Computed values

* amorphous In-Ga-Zn oxide (In:Ga:Zn = 4:2:3), O atom (bonded to 1 In and 3 Zn; 3.09 Å from the defect) at interstitial H (charge -1; as H on metal; nearest metals Zn at 1.6 Å, In at 2.0 Å, Zn at 2.7 Å, Zn at 2.8 Å and Zn at 3.1 Å): LAK on r2SCAN geometries (remark: such values missed their lab check; a learned potential made the glass; usually not the lowest form at this charge; includes a lasting rearrangement of the glass) ¹⁷O quadrupolar coupling constant C_Q 2.74 MHz
* fourth transition state in the aqueous cleavage of the Si-O bond of SiF3-OTi(OH)3 (a cluster model of a silicate of Ti) by HF, 3 further explicit waters, etchant at 1 mol/L, associative path; at this point: H transfer: ωB97M-V/SMD//B3LYP-D4 Si-O Wiberg bond order (bond to the leaving group) 0.44, IAO net charge q(Si) of the central atom 1.98 e, partial charge on the leaving oxygen from intrinsic atomic orbital analysis -0.80 e